Calculated properties

## Ta5Rh (010) (Cmmm), d_slab = 20.3 Å
MS-PBEl results
remark: doubtful: it includes the strain energy of another functional's geometry
specific surface energy: 2.91 J/m^2

## KNaEuNbO5 (100) (P4/nmm), d_slab = 11.3 Å
HSEsol results
largest atomic spin magnetic moment: 6.001 μB

## In2Ga3P4As (010) (Cm), d_slab = 4.0 Å
MS-PBEl results
remark: doubtful: it includes the strain energy of another functional's geometry
specific surface energy: 0.46 J/m^2

## Cs6Li6Fe6AsS11 (P1)
rMS-RPBEl results
largest atomic spin magnetic moment: 3.364 μB

## In5N3As2 (11-20) (R-3m), d_slab = 3.5 Å
HSE06 hybrid DFT results
remark: doubtful: this k-mesh is coarse for a metal
conduction band minimum below the vacuum level: 4.32 eV

## Al2BPAs2 (P3m1), Cd substituting for Al (next to 3 As and 1 P), 1 in 8
WC results
remark: doubtful: it includes the strain energy of another functional's geometry
energy of substitution: 1.50 eV

## Cs2S (010) (Pnma), d_slab = 13.2 Å
DFT (PBEsol) results
specific surface energy: 0.21 J/m^2

## Mg6Pd2Cu (P-3m1), (11-20) surface, 6.9 Å film
DFT (PBEsol) results
mean density of states in a window of roughly ±0.2 eV centred on E_F: 0.509 states/eV per atom

## KAuSe2 (P4/mbm), V_Se^{×} defect, 32-atom supercell, referenced to the pure elements
PET-OMat-S (machine-learned potential) results
defect formation enthalpy ΔH_f: 1.36 eV

## SnBiSe (P3m1), B_i^{×} defect, 24-atom supercell, referenced to the pure elements
BEEF-vdW results
remark: doubtful: it includes the strain energy of another functional's geometry
defect formation enthalpy ΔH_f: 2.89 eV

## Ba2HgSb2 (100) (Cmc21), d_slab = 7.3 Å
DFT (PBEsol) results
specific surface energy: 0.62 J/m^2

## Cu3AgTiTe4 (I222)
DFT (PBEsol) results
heat of formation: -0.26 eV/atom

## Zr2N2O (C2/m), (001) surface, 13.4 Å film
SevenNet-0 (machine-learned potential) results
specific surface energy: 1.57 J/m^2

## KCu2NbSe4 (Pm)
r2SCAN meta-GGA results
theoretical widest band gap in the vicinity of the Fermi level: 1.638 eV
theoretical energy gap between occupied and unoccupied states: 1.638 eV

## NaBH3 (P-1)
DFT (PBEsol) results
hole conductivity effective mass (directional harmonic mean): 1.382 m_0
G_VRH: 9.89 GPa
Young's modulus (Voigt–Reuss–Hill average): 26.03 GPa
ν (Hill average): 0.316
longitudinal wave speed c_L in a polycrystal: 5.293 km/s

## SrAuP (100) (I-4m2), d_slab = 6.4 Å
HSE06 hybrid DFT results
remark: doubtful: it includes the strain energy of another functional's geometry
specific surface energy: 0.96 J/m^2

## Sc6SiSe3S2 (C2/m)
r2SCAN meta-GGA results
lattice parameter a: 6.567 Å
lattice parameter b: 11.37 Å
c lattice constant: 6.657 Å
mass density: 4.236 g cm⁻³
average nearest-neighbour interatomic distance: 2.641 Å
lattice parameter β (conventional cell): 109.2 °

## CaO2 (010) (C2/c), d_slab = 8.9 Å
DFT (PBEsol) results
conduction band minimum below the vacuum level: 1.34 eV

## MnFe2Ga (010) (Immm), d_slab = 10.0 Å
r2SCAN meta-GGA results
mean density of states in a window of roughly ±0.2 eV centred on E_F: 0.711 states/eV per atom
spin polarisation near the Fermi level: -46.29 %
largest atomic spin magnetic moment: 4.086 μB

## PbSbO2I (100) (Cmcm), d_slab = 11.5 Å
r2SCAN meta-GGA results
ionization potential (IP): 6.28 eV

## RuFeIr4 (Pmmm)
r2SCAN meta-GGA results
mean density of states in a window of roughly ±0.4 eV centred on E_F: 0.937 states/eV per atom
spin polarisation near the Fermi level: -1.78 %
largest atomic spin magnetic moment: 3.045 μB

## Pb5Se2Te3 (100) (Immm), d_slab = 8.9 Å
HSE06 hybrid DFT results
remark: doubtful: the cells may differ in a second way, such as a distortion that only some of them made, so their differences needn't come from the stated change
theoretical VBM–CBM gap: 1.34 eV

## Sn3Ge4C (P3m1)
DFT (PBEsol) results
mean density of states in a window of roughly ±0.4 eV centred on E_F: 0.165 states/eV per atom

## Y3Ge5 (P-62c)
N12 results
mean density of states in a window of roughly ±0.4 eV centred on E_F: 0.327 states/eV per atom

## V2MoS6 (C2/m), 2D slab, 1-layer slab
HSE12s results
theoretical VBM–CBM gap: 0.00 eV

## YScAgZn (110) (F-43m), d_slab = 9.8 Å
TASK results
WF: 3.16 eV

## Mg2Ni3Si (R-3m), neutral Mg vacancy, 24-atom cell
DFT (PBEsol) results
mean density of states in a window of roughly ±0.4 eV centred on E_F: 0.523 states/eV per atom

## FeCo4Ni8 (C2/m)
DFT-LDA results
theoretical VBM–CBM gap: 0.00 eV

## TiSiO4 (100) (P-421m), d_slab = 6.6 Å
TM results
remark: doubtful: it includes the strain energy of another functional's geometry
specific surface energy: 1.11 J/m^2

## ScPdGe (P31m), Pb_Ge defect (next to 6 Pd and 3 Sc), 1-in-9 replacement
HSE06 hybrid DFT results
mean density of states in a window of roughly ±0.4 eV centred on E_F: 0.396 states/eV per atom

## Ti6CN5 (P-3m1), P_N defect (site 3 of 3), 1-in-20 replacement
HSE06 hybrid DFT results
energy of substitution: 4.00 eV

## ZrPdGe (Pnma), (001) surface, 7.7 Å film
HSE06 hybrid DFT results
remark: doubtful: it includes the strain energy of another functional's geometry
specific surface energy: 2.30 J/m^2